AlTa₃C₂ MAX phase, r2SCAN-relaxed structure | DFT (r2SCAN) | resistivity–mean free path product for transport along a, constant-λ approximation: 72.5 ×10⁻¹⁶ Ω m² | resistivity–mean free path product for transport along c, constant-λ approximation: 94.2 ×10⁻¹⁶ Ω m² | ρ·λ (constant-MFP model, with ρ taken as 3/Tr σ): 78.6 ×10⁻¹⁶ Ω m²